Computed values

Ga-site-doped GaN (P63mc, [Ca]/([Ca]+[Ga]) = 6.25%, N_Ca = 2.7×10²¹ cm⁻³), periodic array of neutral dopants, at the undoped r2SCAN lattice, site symmetry 3m by r2SCAN (remark: not checked against measurements) -> mean nearest-neighbor distance of Ca 2.183 Å, shortest nearest-neighbor distance of Ca 2.174 Å, longest nearest-neighbor distance of Ca 2.212 Å, displacement of Ca from the lattice site 0.03 Å, magnetic moment per dopant 1 μB, mean nearest-neighbor distance of the replaced atom in the undoped host 1.948 Å
GaAs (F-43m) with Ca on 3.12% of the Ga sites (6.9×10²⁰ cm⁻³), periodic array of neutral dopants, at the undoped r2SCAN lattice, site symmetry -43m by r2SCAN (remark: not checked against measurements) -> mean nearest-neighbor distance of Ca 2.729 Å, displacement of Ca from the lattice site 0.00 Å, mean nearest-neighbor distance of the replaced atom in the undoped host 2.454 Å